Computed values

formula, space group, case, method, remark, result
cubic InP, No. 216, "hydrogen interstitial complexed with substitutional boron on the indium site, charge +1, C3v symmetry, local vibrational mode: the 3rd highest of 10, a bend or wag of H across its bond to P, 2-fold degenerate", PBEsol at r2SCAN's lattice, -, harmonic frequency calculated in the 64-atom host supercell with one k-point 592 1/cm
amorphous InGaZnO4 with 6.9 OH per nm², -, "band of the O-H stretch of hydrogen-bonded OH bonded to Ga and In (one mode per cell) at the reacting site after the step O-H* + AlMe3 → O-AlMe2* + CH4, 1.2 nm² cell", r2SCAN+rVV10, "such values missed their lab check in r2SCAN+rVV10; one small patch, and a learned potential made the glass; the product may have lower forms", harmonic frequency ω 3444 1/cm; harmonic wavenumber ν̃ of the deuterated analogue (D instead of H) 2511 1/cm
aminated monoclinic-phase HfO2(001) surface with 3.8 nm⁻² bridging NH2 plus 3.8 nm⁻² bridging OH, -, "band of the bend of OH bonded to two Hf (the 3rd highest in wavenumber of 3 such; 2 modes per cell) at the reacting site after the step N-H* + MoO2Cl2 → N-MoO2Cl* + HCl, 1.1 nm² per periodic cell", DFT-PBEsol, such values missed their lab check in r2SCAN+rVV10; the product may have lower forms, intensity-weighted harmonic frequency ΣI_iω_i/ΣI_i 920 1/cm
α-cristobalite SiO2(101) surface with 4.9 single silanol groups per nm², -, "band of the bend of OH bonded to Si (mixed with the Si-O stretch of OH bonded to Si; 3 modes per cell) at the reacting site after the step Al-O-H* + HfCl4 → Al-O-HfCl3* + HCl (earlier: AlMe3 monomer binds at O-H and loses Me as CH4, then H2O replaces the grafted group's Me with OH, releasing CH4 (twice)), 1.6 nm² per periodic cell", DFT-PBEsol, such values missed their lab check in r2SCAN+rVV10; the product may have lower forms, intensity-weighted harmonic frequency ΣI_iω_i/ΣI_i 882 1/cm
otherwise H-saturated Si(110) surface, -, "gain peak (mostly the Si-H stretch of SiH bonded to three Si) in the infrared difference spectrum (after less before, reacting groups only, field normal to the surface, 20 cm-1 line width) of the step SiH3CH3(g) → SiH3* + CH3* (at two bonded surface atoms (bare Si and bare Si)), 1.3 nm² per periodic cell", r2SCAN+rVV10, the product may have lower forms, harmonic frequency ω 2137 1/cm
β-Si3N4(0001) with 6.0 NH2 and 6.0 NH per nm², -, "band of the symmetric N-H stretch of weakly hydrogen-bonded NH2 bonded to Si (5 modes per cell) at the reacting site after the step N-H* + MoF6 → N-MoF5* + HF, 1.5 nm² cell", rev-vdW-DF2, "such values missed their lab check in r2SCAN+rVV10; other bonds also changed, which the equation doesn't show; the product may have lower forms", intensity-weighted harmonic frequency ΣI_iω_i/ΣI_i 3409 1/cm
"Ru(0001), with a quarter layer of O in hcp hollows (2×2)", -, "band of the symmetric W-F stretch of F bonded to W (one mode per cell) at the reacting site after the step WF6 → WF5* + F*, 1.0 nm² per periodic cell", DFT-PBEsol, such values missed their lab check in r2SCAN+rVV10; the product may have lower forms, harmonic frequency ω 716 1/cm
theta-Al2O3, -, "hydrogen interstitial complexed with substitutional hafnium on the aluminum site, charge -1, Cs symmetry, local vibrational mode: the 3rd highest of 3", DFT (r2SCAN), -, harmonic frequency ω 1303 1/cm; harmonic frequency calculated in the 100-atom host supercell with one k-point 1321 1/cm
3C-SiC, -, "hydrogen interstitial complexed with a carbon vacancy defect, 3C polytype, charge 0, C2v symmetry, local vibrational mode: the highest of 2, an asymmetric Si-H-Si stretch", PBEsol at r2SCAN's lattice, "rough, as the stretch pulls hard on its neighbours", harmonic frequency ω 1407 1/cm
GaAs(110) slab with a single H adsorbed on every top-layer As and a single OH on every top-layer Ga, -, "gain peak (mostly the O-H stretch of weakly hydrogen-bonded OH bonded to Ga) in the infrared difference spectrum (after less before, reacting groups only, field normal to the surface, 20 cm-1 line width) of the step O-H* + SiMe3(NMe2) → O-SiMe3* + HNMe2, 1.4 nm² per periodic cell", r2SCAN+rVV10, the product may have lower forms, harmonic frequency ω 3769 1/cm
AlN(10-10) slab with a single H adsorbed on every top-layer N and a single OH on every top-layer Al, -, "band of the Al-O stretch of OH bonded to Al (mixed with the motion of the slab's own bonds; one mode per cell) at the reacting site after the step O-H* + Hf(NMe2)4 → O-Hf(NMe2)3* + HNMe2, 0.9 nm² per periodic cell", r2SCAN+rVV10, noisy force constants; the product may have lower forms, harmonic frequency ω 792 1/cm; harmonic wavenumber ν̃ of the deuterated analogue (D instead of H) 770 1/cm
bare Ir(111), -, "band of the antisymmetric deformation of CH3 bonded to Al and Ir (the lower in wavenumber of 2 such; one mode per cell) at the reacting site before the step Cl* + AlMe2* → AlMe2Cl (earlier: AlMe2Cl monomer dissociates at its bond to Cl), 1.0 nm² cell", DFT-PBEsol, such values missed their lab check in r2SCAN+rVV10, harmonic frequency ω 1336 1/cm
bare Mo(110), -, "band of the Ti-Cl stretch of Cl bonded to Mo and Ti (one mode per cell) at the reacting site after the step TiCl3* → TiCl2* + Cl* (earlier: TiCl4 dissociates at its bond to Cl), 1.1 nm² cell", r2SCAN+rVV10, such values missed their lab check in r2SCAN+rVV10; the product may have lower forms, harmonic frequency ω 364 1/cm